We ran PBEsol on Cd2Cs2Po2S in C2/m, monoclinic (+3% axial strain along [001] at fixed cross-section) and found that its lowest optical-branch frequency at the BZ center (negative for an imaginary mode) is 28.14 cm⁻¹.
When ordered In0.5Ga0.25Al0.25P in Pm, monoclinic is calculated with r2SCAN, the lowest optical-branch frequency at the BZ center (negative for an imaginary mode) is 57.27 cm⁻¹.
When Ag2Ca3Zn in P4/mmm, tetragonal is calculated with PET-MAD-S 1.6 (machine-learned potential), the lowest optical-branch frequency at the BZ center (negative for an imaginary mode) is 65.62 cm⁻¹.
When Pb3CdS2Se2 in R3m (+3.6% shear strain between [11-20] and [1-100]) is calculated with PET-MAD-S 1.6 (machine-learned potential), the lowest optical-branch frequency at the BZ center (negative for an imaginary mode) is 32.70 cm⁻¹.
We ran rVV10 on HfS4Se2V2 in P-3m1, trigonal and found that its lowest optical-branch frequency at the BZ center (negative for an imaginary mode) is 23.79 cm⁻¹.
When LaAsO4 (lanthanum arsenate) in I41/amd, tetragonal is calculated with PET-OMat-S (machine-learned potential), the lowest optical-branch frequency at the BZ center (negative for an imaginary mode) is 94.97 cm⁻¹.
When AsBrCaSr in R3m, rhombohedral is calculated with r2SCAN, the lowest optical-branch frequency at the BZ center (negative for an imaginary mode) is 66.28 cm⁻¹, the directionally averaged lattice thermal conductivity κL at 300 K is 1.468 W/(m·K), the lattice thermal conductivity κ⊥ (normal to c) at 300 K is 1.708 W/(m·K), the κph ∥ c at 300 K is 0.989 W/(m·K) and the directionally averaged lattice thermal conductivity at 300 K without isotope scattering is 1.480 W/(m·K).
We ran PET-MAD-S 1.6 (machine-learned potential) on NbMo5 in P4/mmm and found that its lowest optical-branch frequency at the BZ center (negative for an imaginary mode) is 91.34 cm⁻¹.
When AlGaSc in Cmcm, orthorhombic is calculated with HSE06, the lowest optical-branch frequency at the BZ center (negative for an imaginary mode) is 106.6 cm⁻¹.
When AgF in P63/mmc (+1.2% biaxial strain in the (0001) plane) is calculated with PBEsol, the lowest optical-branch frequency at the BZ center (negative for an imaginary mode) is 50.16 cm⁻¹.
We ran PBEsol on BiGeIO2 in I4mm, tetragonal and found that its lowest optical-branch frequency at the BZ center (negative for an imaginary mode) is -98.32 cm⁻¹, its average high-frequency dielectric constant is 8.158, its strong-absorption onset (α = 10 μm⁻¹) is 2.599 eV, its 589 nm reflectivity is 29.41 %, its index of refraction n for 589 nm light is 3.369 and its extinction coefficient at 589 nm is 0.001.
When LiMgBO3 (lithium magnesium borate) in P-1, triclinic is calculated with MACE-MPA-0+D3(BJ) (machine-learned potential), the lowest optical-branch frequency at the BZ center (negative for an imaginary mode) is 168.5 cm⁻¹.
When HfMoN3V in Imm2, orthorhombic is calculated with PBEsol, the lowest optical-branch frequency at the BZ center (negative for an imaginary mode) is -272.3 cm⁻¹.
We ran PBEsol on Al2GaP3 in P3m1, trigonal and found that its lowest optical-branch frequency at the BZ center (negative for an imaginary mode) is 79.83 cm⁻¹, its directionally averaged lattice thermal conductivity κL at 300 K is 44.38 W/(m·K), its lattice thermal conductivity κ⊥ (normal to c) at 300 K is 49.91 W/(m·K), its κph ∥ c at 300 K is 33.30 W/(m·K) and its directionally averaged lattice thermal conductivity at 300 K without isotope scattering is 45.38 W/(m·K).
When double perovskite strontium aluminum tantalate in Fm-3m, cubic (-1.2% [001] uniaxial strain) is calculated with LDA, the lowest optical-branch frequency at the BZ center (negative for an imaginary mode) is -75.81 cm⁻¹.
We ran HSE06 on ScTiO in P4/nmm and found that its lowest optical-branch frequency at the BZ center (negative for an imaginary mode) is 190.7 cm⁻¹.